When Ir2PdGe (iridium palladium germanide) [P21/m] is calculated with r2SCAN, the formation energy is -0.19 eV/atom.

We ran r2SCAN on CeCo4Al intermetallic [Cmmm] and found that its density is 7.58 g/cm³, its energy above competing phases is 76 meV/atom, its cohesive energy is 4.58 eV/atom and its states at Fermi level is 1.06 per eV per atom.